Relaxed structures from a DFT study of these cases:
- Hf in place of one Si atom in the top plane of the Ni/Si-terminated NiSi(010) surface; axes b < a < c
- Hf in place of one Si atom 1.6 Å below the Ni/Si-terminated NiSi(010) surface; axes b < a < c
- Hf in place of one Si atom 3.3 Å below the Ni/Si-terminated NiSi(010) surface; axes b < a < c
- Hf in place of one Si atom 5.0 Å below the Ni/Si-terminated NiSi(010) surface; axes b < a < c

They can include metastable forms, forms that only their symmetry keeps from distorting, and reference structures, such as a clean host or a free molecule. Many lattices were held, and may come from another functional. Learned potentials proposed many of the starting structures, and made any amorphous part.

A slab (1 Hf, 28 Ni and 27 Si atoms), relaxed in rev-vdW-DF2 with the first 16 atoms held:
56
Lattice="7.6088 0 0 -0.6272 7.5829 0 0 0 23.6" pbc="T T F"
Ni 6.301 1.15 5.5
Ni 0.941 2.583 5.5
Si 3.208 2.787 5.5
Si 6.317 3.427 5.5
Ni 2.183 4.942 5.5
Ni 4.431 6.374 5.5
Si 6.699 6.578 5.5
Si 2.199 7.218 5.5
Si 4.782 0.365 7.181
Si 0.283 1.005 7.181
Ni 2.55 1.209 7.181
Ni 4.799 2.641 7.181
Si 0.664 4.156 7.181
Si 3.774 4.796 7.181
Ni 6.041 5 7.181
Ni 0.681 6.433 7.181
Si 3.194 2.795 8.829
Si 6.32 3.412 8.835
Si 6.695 6.583 8.845
Si 2.197 7.202 8.843
Ni 6.295 1.138 8.865
Ni 0.929 2.573 8.864
Ni 2.167 4.932 8.885
Ni 4.426 6.364 8.863
Si 4.773 0.365 10.521
Si 0.282 1.002 10.532
Ni 2.554 1.222 10.503
Ni 4.797 2.641 10.509
Si 0.636 4.146 10.534
Si 3.786 4.772 10.518
Ni 6.043 4.995 10.516
Ni 0.673 6.441 10.551
Ni 2.179 4.924 12.134
Ni 6.281 1.145 12.19
Ni 0.924 2.568 12.208
Si 3.196 2.779 12.212
Si 6.301 3.408 12.203
Ni 4.41 6.371 12.195
Si 6.649 6.604 12.18
Si 2.255 7.239 12.167
Ni 0.711 6.438 13.678
Ni 6.02 5.027 13.821
Si 4.793 0.393 13.929
Si 0.272 0.973 13.9
Ni 2.55 1.182 13.889
Ni 4.784 2.665 13.883
Si 0.597 4.169 13.878
Si 3.748 4.793 13.854
Ni 0.865 2.571 15.443
Ni 2.091 4.937 15.392
Ni 4.412 6.339 15.385
Ni 6.312 1.116 15.452
Si 3.128 2.898 15.467
Si 6.305 3.502 15.625
Si 2.229 7.164 15.592
Hf 7.036 6.417 15.787

A slab (1 Hf, 28 Ni and 27 Si atoms), relaxed in rev-vdW-DF2 with the first 16 atoms held:
56
Lattice="7.6088 0 0 -0.6272 7.5829 0 0 0 23.6" pbc="T T F"
Ni 6.301 1.15 5.5
Ni 0.941 2.583 5.5
Si 3.208 2.787 5.5
Si 6.317 3.427 5.5
Ni 2.183 4.942 5.5
Ni 4.431 6.374 5.5
Si 6.699 6.578 5.5
Si 2.199 7.218 5.5
Si 4.782 0.365 7.181
Si 0.283 1.005 7.181
Ni 2.55 1.209 7.181
Ni 4.799 2.641 7.181
Si 0.664 4.156 7.181
Si 3.774 4.796 7.181
Ni 6.041 5 7.181
Ni 0.681 6.433 7.181
Si 3.202 2.784 8.833
Si 6.334 3.406 8.823
Si 6.699 6.59 8.848
Si 2.191 7.205 8.843
Ni 6.29 1.138 8.884
Ni 0.939 2.573 8.853
Ni 2.163 4.93 8.857
Ni 4.42 6.369 8.899
Si 4.739 0.388 10.534
Si 0.316 1.007 10.511
Ni 2.556 1.225 10.514
Ni 4.8 2.651 10.532
Si 0.649 4.154 10.529
Si 3.756 4.708 10.481
Ni 6.056 4.985 10.481
Ni 0.682 6.45 10.56
Ni 4.401 6.284 12.013
Ni 6.306 1.205 12.1
Ni 0.943 2.599 12.214
Si 6.325 3.473 12.219
Ni 2.177 4.92 12.175
Si 6.654 6.64 12.199
Si 2.197 7.227 12.235
Si 3.213 2.706 12.281
Si 3.792 4.791 13.835
Si 0.185 1.08 13.931
Ni 4.862 2.681 13.88
Si 0.605 4.219 13.872
Ni 6.023 5.125 13.853
Ni 0.627 6.482 13.917
Ni 2.539 1.119 13.995
Hf 4.989 0.105 14.116
Ni 0.932 2.66 15.416
Ni 2.184 4.856 15.407
Si 3.243 2.803 15.493
Si 6.623 6.767 15.645
Ni 6.383 1.371 15.704
Si 6.34 3.647 15.664
Si 2.15 7.075 15.698
Ni 4.466 5.874 15.795

A slab (1 Hf, 28 Ni and 27 Si atoms), relaxed in rev-vdW-DF2 with the first 16 atoms held:
56
Lattice="7.6088 0 0 -0.6272 7.5829 0 0 0 23.6" pbc="T T F"
Ni 6.301 1.15 5.5
Ni 0.941 2.583 5.5
Si 3.208 2.787 5.5
Si 6.317 3.427 5.5
Ni 2.183 4.942 5.5
Ni 4.431 6.374 5.5
Si 6.699 6.578 5.5
Si 2.199 7.218 5.5
Si 4.782 0.365 7.181
Si 0.283 1.005 7.181
Ni 2.55 1.209 7.181
Ni 4.799 2.641 7.181
Si 0.664 4.156 7.181
Si 3.774 4.796 7.181
Ni 6.041 5 7.181
Ni 0.681 6.433 7.181
Si 3.199 2.797 8.83
Si 6.329 3.411 8.831
Si 2.199 7.197 8.834
Ni 6.294 1.139 8.865
Ni 0.932 2.575 8.862
Ni 2.167 4.926 8.877
Ni 4.426 6.362 8.874
Si 6.701 6.583 8.853
Si 4.763 0.37 10.52
Si 0.275 1.019 10.538
Ni 2.549 1.22 10.479
Ni 4.799 2.636 10.515
Si 0.646 4.153 10.547
Si 3.786 4.744 10.507
Ni 6.054 4.986 10.505
Ni 0.687 6.458 10.56
Ni 2.196 4.948 12.143
Ni 4.411 6.35 12.135
Ni 6.254 1.124 12.182
Ni 0.939 2.584 12.207
Si 6.316 3.384 12.217
Si 6.652 6.624 12.171
Si 2.254 7.299 12.209
Si 3.223 2.68 12.251
Si 3.878 4.674 13.686
Ni 0.7 6.473 13.738
Ni 6.114 5.049 13.762
Si 0.215 0.993 13.874
Si 0.726 4.199 13.897
Ni 2.51 1.222 13.973
Ni 4.805 2.542 13.958
Hf 3.913 7.333 14.523
Ni 2.339 5.196 15.273
Ni 1.006 2.563 15.431
Ni 6.356 1.202 15.508
Si 3.23 3.032 15.58
Si 6.515 3.47 15.574
Si 6.495 6.601 15.6
Ni 4.784 4.857 15.811
Si 1.283 7.29 15.828

A slab (1 Hf, 28 Ni and 27 Si atoms), relaxed in rev-vdW-DF2 with the first 16 atoms held:
56
Lattice="7.6088 0 0 -0.6272 7.5829 0 0 0 23.6" pbc="T T F"
Ni 6.301 1.15 5.5
Ni 0.941 2.583 5.5
Si 3.208 2.787 5.5
Si 6.317 3.427 5.5
Ni 2.183 4.942 5.5
Ni 4.431 6.374 5.5
Si 6.699 6.578 5.5
Si 2.199 7.218 5.5
Si 4.782 0.365 7.181
Si 0.283 1.005 7.181
Ni 2.55 1.209 7.181
Ni 4.799 2.641 7.181
Si 0.664 4.156 7.181
Si 3.774 4.796 7.181
Ni 6.041 5 7.181
Ni 0.681 6.433 7.181
Ni 6.299 1.125 8.846
Si 3.181 2.801 8.845
Si 6.389 3.428 8.787
Si 6.682 6.58 8.836
Si 2.187 7.187 8.829
Ni 0.928 2.566 8.881
Ni 2.162 4.932 8.856
Ni 4.405 6.37 8.917
Ni 4.89 2.686 10.349
Ni 2.478 1.182 10.452
Ni 6.067 4.998 10.511
Ni 0.646 6.426 10.541
Si 4.706 0.406 10.554
Si 0.219 0.979 10.563
Si 0.721 4.142 10.589
Si 3.768 4.784 10.552
Ni 6.163 1.181 12.235
Ni 0.909 2.509 12.209
Si 6.32 3.442 12.217
Si 6.631 6.605 12.207
Ni 2.235 4.938 12.266
Ni 4.359 6.421 12.252
Si 2.11 7.269 12.255
Hf 3.516 2.569 12.418
Si 0.644 4.119 13.83
Si 0.139 0.968 13.932
Ni 6.086 5.06 13.867
Ni 0.595 6.401 13.898
Si 3.815 4.825 14.006
Si 4.748 0.558 14.081
Ni 2.363 1.061 14.077
Ni 5.205 2.814 14.38
Ni 0.901 2.554 15.439
Si 3.191 2.79 15.45
Ni 2.077 4.836 15.471
Ni 4.389 6.413 15.464
Si 2.221 7.066 15.589
Ni 6.393 1.028 15.667
Si 6.7 6.461 15.71
Si 6.697 3.816 15.896

A slab (1 Hf, 28 Ni and 27 Si atoms), relaxed in rev-vdW-DF2 with the first 16 atoms held:
56
Lattice="7.6088 0 0 -0.6272 7.5829 0 0 0 23.6" pbc="T T F"
Ni 6.301 1.15 5.5
Ni 0.941 2.583 5.5
Si 3.208 2.787 5.5
Si 6.317 3.427 5.5
Ni 2.183 4.942 5.5
Ni 4.431 6.374 5.5
Si 6.699 6.578 5.5
Si 2.199 7.218 5.5
Si 4.782 0.365 7.181
Si 0.283 1.005 7.181
Ni 2.55 1.209 7.181
Ni 4.799 2.641 7.181
Si 0.664 4.156 7.181
Si 3.774 4.796 7.181
Ni 6.041 5 7.181
Ni 0.681 6.433 7.181
Si 3.181 2.811 8.836
Si 6.38 3.413 8.794
Si 6.693 6.573 8.848
Si 2.181 7.2 8.84
Ni 6.299 1.121 8.863
Ni 0.934 2.563 8.861
Ni 2.16 4.937 8.86
Ni 4.407 6.366 8.89
Ni 4.854 2.674 10.372
Si 4.706 0.383 10.545
Si 0.268 0.973 10.547
Ni 2.522 1.222 10.48
Si 3.761 4.796 10.547
Ni 6.062 4.978 10.487
Si 0.703 4.125 10.58
Ni 0.666 6.428 10.559
Ni 6.19 1.151 12.158
Ni 0.944 2.497 12.225
Si 6.351 3.412 12.2
Ni 2.188 4.988 12.234
Ni 4.338 6.417 12.25
Si 6.584 6.575 12.181
Si 2.121 7.344 12.301
Hf 3.549 2.672 12.529
Si 0.678 4.126 13.805
Ni 0.547 6.42 13.796
Si 0.167 0.961 13.928
Ni 5.989 4.914 13.9
Si 4.782 0.732 14.032
Si 3.678 4.958 14.018
Ni 2.456 1.046 14.197
Ni 4.33 2.922 15.03
Ni 0.835 2.542 15.436
Ni 4.365 6.54 15.369
Ni 6.304 1.14 15.63
Si 2.119 6.632 15.553
Si 6.622 6.63 15.657
Si 6.396 3.45 15.807
Ni 0.534 4.988 15.936
Si 2.56 3.842 16.058

A slab (1 Hf, 28 Ni and 27 Si atoms), relaxed in rev-vdW-DF2 with the first 16 atoms held:
56
Lattice="7.6088 0 0 -0.6272 7.5829 0 0 0 23.6" pbc="T T F"
Ni 6.301 1.15 5.5
Ni 0.941 2.583 5.5
Si 3.208 2.787 5.5
Si 6.317 3.427 5.5
Ni 2.183 4.942 5.5
Ni 4.431 6.374 5.5
Si 6.699 6.578 5.5
Si 2.199 7.218 5.5
Si 4.782 0.365 7.181
Si 0.283 1.005 7.181
Ni 2.55 1.209 7.181
Ni 4.799 2.641 7.181
Si 0.664 4.156 7.181
Si 3.774 4.796 7.181
Ni 6.041 5 7.181
Ni 0.681 6.433 7.181
Ni 0.917 2.495 8.734
Ni 2.2 5.025 8.81
Ni 6.292 1.132 8.908
Si 3.177 2.828 8.87
Si 6.282 3.428 8.857
Ni 4.422 6.407 8.908
Si 6.705 6.54 8.899
Si 2.197 7.289 8.896
Si 4.766 0.414 10.592
Si 0.263 1.027 10.613
Ni 2.517 1.327 10.606
Ni 4.755 2.702 10.615
Si 3.687 4.863 10.611
Ni 6.017 4.978 10.598
Ni 0.713 6.51 10.59
Hf 0.821 3.956 10.674
Ni 6.276 1.124 12.295
Ni 4.434 6.421 12.274
Si 6.709 6.547 12.268
Si 2.204 7.318 12.299
Si 3.128 2.831 12.351
Si 6.254 3.436 12.373
Ni 2.24 5.075 12.434
Ni 0.866 2.425 12.592
Si 4.801 0.353 14.024
Ni 4.752 2.646 13.976
Si 0.637 4.218 13.985
Ni 6.051 5.054 14.045
Ni 0.671 6.461 14.001
Si 0.205 0.865 14.103
Ni 2.559 1.155 14.069
Si 3.829 4.857 14.059
Ni 0.887 2.553 15.45
Ni 2.152 4.931 15.54
Ni 6.23 1.106 15.636
Si 3.123 2.867 15.594
Si 6.369 3.381 15.592
Ni 4.419 6.383 15.645
Si 2.278 7.176 15.695
Si 6.699 6.609 15.797
